Calculated properties

## tetragonal ordered HfSn0.5Si0.5O4 (I-4m2, tetragonal), neutral Hf-site vacancy (4-fold site), supercell of 24 atoms
r²SCAN results
net spin moment of the cell: 4 μB
largest spin moment on one atom: 0.498 μB

## Ge3Si3N8 (P-6), C substituting for N (next to 3 Si), 12.5% C
PBE+D3 results
remark: doubtful
net spin moment of the cell: 0.111 μB
largest spin moment on one atom: 0.093 μB

## BiSbSeTe2, Sn dopant on a Sb site in a sheet, 1 of 4 replaced
PW91 results
remark: doubtful
net spin moment of the cell: 0.318 μB
largest spin moment on one atom: 0.047 μB

## orthorhombic ordered Ge0.25Si0.75O2 (Cmmm, orthorhombic), P dopant on an O site (site 1 of 3), 1 of 16 replaced
rVV10 results
net spin moment of the cell: 1 μB
largest spin moment on one atom: 0.418 μB

## Mg2ZnO3 (P-6m2), Cu substituting for Mg (site 3 of 3), 1 in 16
GGA-PBEsol results
net spin moment of the cell: 1.001 μB
largest spin moment on one atom: 0.598 μB

## trigonal ordered MoS1.5Se0.5 (P3m1, trigonal), P dopant on a S site (site 1 of 3), doped with 16.7% phosphorus
DFT-LDA results
remark: doubtful
net spin moment of the cell: 0.171 μB
largest spin moment on one atom: 0.098 μB

## MgZnO2 (Pmn21), Ag substituting for Zn, 1 in 8
DFT-LDA results
net spin moment of the cell: 1 μB
largest spin moment on one atom: 0.300 μB

## monoclinic GaAl5P6 (Cm, monoclinic), neutral P-site vacancy (site 5 of 6), supercell of 36 atoms
GGA-PBEsol results
remark: doubtful
net spin moment of the cell: 0.233 μB
largest spin moment on one atom: 0.057 μB

## wurtzite H4NF, C dopant on a N site, 1 of 6 replaced
r²SCAN results
net spin moment of the cell: 1 μB
largest spin moment on one atom: 0.424 μB

## SrCaF4 (P4/mmm), neutral Ca vacancy, 48-atom cell
PW91 results
net spin moment of the cell: 1.998 μB
largest spin moment on one atom: 0.149 μB

## monoclinic HfSSe (Pm, monoclinic), neutral Se-site vacancy (site 4 of 4), supercell of 24 atoms
PBE+D3(BJ) results
remark: doubtful: the moment doesn't fit the electron count, so bands are partly filled on this k-mesh
net spin moment of the cell: 1.566 μB
largest spin moment on one atom: 0.232 μB

## Na2Cu2TeO6 (C2/m), neutral Cu vacancy, 33-atom cell
GGA-PBE results
net spin moment of the cell: 1 μB
largest spin moment on one atom: 0.539 μB

## Ge5SiN8 (I-4), Bi substituting for Ge (site 2 of 2), 1 in 10
GGA-PBEsol results
remark: doubtful: the moment doesn't fit the electron count, so bands are partly filled on this k-mesh
net spin moment of the cell: 0.778 μB
largest spin moment on one atom: 0.190 μB

## trigonal Sn3N4 (P31c, trigonal), C dopant on a N site (site 4 of 4), 1 of 16 replaced
GGA-PBEsol results
net spin moment of the cell: 1 μB
largest spin moment on one atom: 0.390 μB

## monoclinic ordered Ge0.5Si2.5N4 (Pm, monoclinic), Al dopant on a Si site (site 4 of 5), 1 of 10 replaced
DFT-LDA results
remark: doubtful: the moment doesn't fit the electron count, so bands are partly filled on this k-mesh
net spin moment of the cell: 0.627 μB
largest spin moment on one atom: 0.166 μB

## Sn2GeSiO8 (Cmm2), neutral Sn vacancy (site 2 of 2), 24-atom cell
GGA-PBEsol results
net spin moment of the cell: 3.966 μB
largest spin moment on one atom: 0.526 μB